Calculated properties

At the r²SCAN+rVV10 level, the reaction Mn(iPr-amd)2 → Mn(iPr-amd)* + iPr-amd* (Mn(iPr-amd)2 = bis(N,N'-diisopropylacetamidinato)manganese) at a full inhibitor layer of aniline (bound by aniline → C6H6N* + ½ H2; 4.5 per nm²) on bare TiN(100) surface (1.78 nm² cell) (remark: not checked against measurements; a structure isn't fully relaxed; a surface atom is drawn up, over an unknown barrier; from a constrained structure, not a true saddle) shows a transition-state energy (relative to the separated reactants) of 6.71 eV, an activation barrier (from the adsorbed state) of 7.43 eV and a shift of the transition-state energy by the inhibitor (inhibited less uninhibited surface, each at its best site) of 8.20 eV. According to optB88-vdW//r²SCAN+rVV10, tetrakis(dimethylamido)hafnium adsorbed on a full inhibitor layer of diethyl disulfide (bound by Et2S2 → 2 C2H5S*; 2.5 per nm²), less one molecule per cell, on bare Ru(0001) (1.57 nm² cell) (remark: not checked against measurements) has a molecular adsorption energy (negative if bound) of -1.15 eV.